Computed values

## LiKAl2S4 (I-4)
DFT-PBEsol results
formation energy per atom: -1.23 eV atom⁻¹

## NaGaGeS₄ (I4̄)
vdW-DF3-opt2 results
formation energy per atom: -0.78 eV atom⁻¹

## Ga₃AlN₃P (R3m)
MACE-MPA-0 (machine-learned potential) results
formation energy per atom: -0.47 eV atom⁻¹

## intermetallic Y₄AuZn (P4/mmm)
MACE-MPA-0 (machine-learned potential) results
formation energy per atom: -0.39 eV atom⁻¹

## RbIBr₂ (P6₃/mmc)
DFT-PBEsol results
formation energy per atom: -1.11 eV atom⁻¹

## intermetallic Nb₂CrMo₃ (R3̄m)
DFT-HSE06 results
formation energy per atom: 0.25 eV atom⁻¹

## CdSnTe2 (R-3m)
DFT-HSE06 results
remark: doubtful: it includes the strain energy of another functional's geometry
formation energy per atom: -0.33 eV atom⁻¹

## La3NOS2 (C2/m)
DFT (LDA) results
remark: doubtful: it includes the strain energy of another functional's geometry
formation energy per atom: -2.53 eV atom⁻¹

## Pb4SiGe3 (Pmm2)
SOGGA results
remark: doubtful: it relaxed to a cell whose proportions differ from the given one's by over 8%
formation energy per atom: 0.27 eV atom⁻¹

## TiSiO₄ (Cmmm)
RPA@r²SCAN results
formation energy per atom: -2.99 eV atom⁻¹

## thortveitite-type In₂Ge₂O₇ (C2/m)
BEEF-vdW results
formation energy per atom: -1.65 eV atom⁻¹

## Hf₃GeSn₂ (P3m1)
DFT-r2SCAN results
formation energy per atom: 0.04 eV atom⁻¹